First-principles data

We ran MGGAC on V(Nb) (q = 0) in HfTa4Nb2C7 [P-1] (28 atoms/cell) and found that its N(E) within ~0.4 eV of EF is 0.234 states/eV per atom.

We ran PET-OMAD-S (machine-learned potential) on a neutral Pd vacancy in Ba3PdSn3 [P-1] (28-atom cell, from the pure elements) and found that its E_f is 1.60 eV.

When Ru7Co [P-6m2] is calculated with HSE06 (remark: doubtful: it includes the strain energy of another functional's geometry), the enthalpy of formation is 0.07 eV/atom.

When LaTe2S [Cmcm] is calculated with HSE06+D3(BJ), the calculated electronic band gap is 0.00 eV.

We ran r2SCAN on O(N) (site 2 of 3) in In6N3PAs2 [Cm] (substitution level 1/9) and found that its calculated energy gap between occupied and unoccupied states is 0.000 eV.

We ran HSE12 on the (10-10) surface of CsIBr2 [R-3m] (11.1 Å film) and found that its E_vac − E_CBM is 3.50 eV.

When W2Au10ZnPd3 [Amm2] is calculated with r2SCAN, the enthalpy of formation is 0.16 eV/atom.

We ran r2SCAN on Pt(Si) (q = 0) (site 2 of 2) in LaThPt4Si4 [C2/m] (30-atom cell, μi = μi(pure element)) and found that its E_f is -0.10 eV.

When the YNi2In(11-20) surface [R-3m] (4.4 Å thick layer) is calculated with HLE17, the N(E) within ~0.2 eV of EF is 0.580 states/eV per atom.

When the MgPt2In(100) surface [I4/mmm] (4.2 Å thick layer) is calculated with r2SCAN (remark: doubtful), the N(E) within ~0.2 eV of EF is 0.377 states/eV per atom.

We ran PBEsol on a (010)-oriented slab of Au3In2Sn (thickness: approx. 8 Å, indexing: ordered cell, substitution: Ag for outermost In) and found that its mean nearest-neighbour (NN) spacing is 2.734 Å, its thickness excluding van der Waals radii is 6.589 Å and its minimum distance d_min from a substitution site to any atom in the rest of the slab is 2.709 Å.

When the (101) surface of Zr4NbGa3 [I4/mcm] (11.7 Å film) is calculated with r2SCAN, the mean nearest-neighbour (NN) spacing is 2.754 Å, the film thickness (nucleus to nucleus) is 10.59 Å and the shortest interatomic distance is 2.529 Å.

We ran LDA on ScInO [R-3m] (remark: doubtful: it includes the strain energy of another functional's geometry) and found that its enthalpy of formation is -2.27 eV/atom.

When HfZn3Al2Ga [C2/m] is calculated with HSE06, the compression modulus is 83 GPa.

We ran MACE-MPA-0 (machine-learned potential) on the (11-20) surface of V2RhC [R3m] (8.5 Å film) and found that its specific surface energy is 2.81 J m⁻².

We ran HSE06+D3(BJ) on a sheet of Pt2PdSe6 [P-31m] (1 layer) and found that its calculated electronic band gap is 1.57 eV.

When Ni(Pd) (8-fold site) in Mg3Pd4Al2 [P-3m1] (substitution level 1/16) is calculated with r2SCAN, the ΔE_sub is 0.98 eV.

We ran HSE06 on Nb4W3 [R-3m] and found that its N(E) within ~0.2 eV of EF is 0.724 states/eV per atom.

When the In4HgSe3(010) surface [Pmn2_1] (8.0 Å thick layer) is calculated with r2SCAN, the specific surface energy is 0.24 J m⁻².

When Cd substituting for Au (6-fold site) in YPdAu4 [R3m] (25% Cd) is calculated with PBEsol, the N(E) within ~0.4 eV of EF is 0.404 states/eV per atom.

When Ta2NbSe12I [P-42_1c] is calculated with HISS, the atomic volume is 28.4 Å³/atom.

We ran LDA on Si2GeSn [Imm2] and found that its N(E) within ~0.4 eV of EF is 0.085 states/eV per atom.

We ran SevenNet-l3i5 (machine-learned potential) on Ta3Al [Cmcm] and found that its atomic volume is 17.6 Å³/atom.

We ran PBEsol on a neutral As vacancy in SrScAs [P4/nmm] (48-atom cell, from the pure elements) and found that its E_f is 3.87 eV.

When As(Ge) (5-fold site) in LaRuGe3 [I4mm] (substitution level 1/15) is calculated with r2SCAN, the N(E) within ~0.4 eV of EF is 0.377 states/eV per atom.

When the (100) surface of Sr2HfS4 [Pbam] (14.6 Å film) is calculated with optPBE-vdW, the calculated direct band gap is 1.436 eV.

We ran LDA on V(Ag) (q = 0) in RbKAgP [Amm2] (32-atom cell, μi = μi(pure element)) (remark: doubtful: it includes the strain energy of another functional's geometry) and found that its E_f is 1.58 eV.

When FePd3Cu [Cmcm] is calculated with PBEsol, the net magnetization is 0.80 μB/atom.

When CrIr4Ru [Amm2] is calculated with MACE-MPA-0 (machine-learned potential), the transverse elastic wave velocity in the polycrystal is 3.225 km/s and the θD^el is 444.0 K.

We ran r2SCAN on S(O) in La3AlO [Pm-3m] (substitution level 1/8) and found that its N(E) within ~0.4 eV of EF is 0.671 states/eV per atom.

We ran PBEsol on MgBeSe2 [Cm] (remark: doubtful) and found that its electron band mass is 0.43 m_e.

We ran GW (G0W0 from r2SCAN) on ZrSnSe4 [Cmc21] and found that its calculated electronic band gap is 1.11 eV.